First-principles data

K2Cd3Te4 (space group Pnma)
functional: r2SCAN+rVV10
K0: 22 GPa

FeTi₆N₄ (space group Cmcm)
functional: r2SCAN+rVV10
magnetization M: 0.00 μB/atom